With PBEsol at r2SCAN's lattice, we obtain for a B-for-Si substitution next to a Sc-for-Si substitution in 4H-SiC (4H host, C1-symmetric defect of net charge 0) a mean B–C distance (defect B to 2 C neighbours) of 1.643 angstrom.